DFT results

Sr2Rh4BiSb3 (C222), As substituting for Sb (5-fold site), 1 in 9 by hybrid DFT (HSE06) -> average DOS within approximately ±0.4 eV of the Fermi level 0.470 states/eV per atom
PdW31 (Fm-3m, no. 225) by DFT (LDA) -> average DOS within approximately ±0.4 eV of the Fermi level 0.537 states/eV per atom
Sn2PbP2Se6 (P-3) by WC -> V/N 27.0 Å³/atom
Hf2TlC MAX phase (10-10), 5.7 Å film by DFT (r2SCAN) -> work function φ 3.95 eV
MgTi4Rh5 (P4/mmm, no. 123) by r²SCAN+SOC -> calculated energy band gap 0.00 eV
Sc2Rh3Ga (P-3m1), (10-10) surface, 7.6 Å film by vdW-DF2 -> average DOS within approximately ±0.2 eV of the Fermi level 0.576 states/eV per atom
Y3IrNi2Al3 (P31m) by DFT (PBEsol) -> average DOS within approximately ±0.4 eV of the Fermi level 0.759 states/eV per atom
ordered Mg0.5Cd0.5S (010) (Pmc21, no. 26), 7.0 Å film by hybrid DFT (HSE06) -> calculated lowest direct band-gap energy E_dir 3.459 eV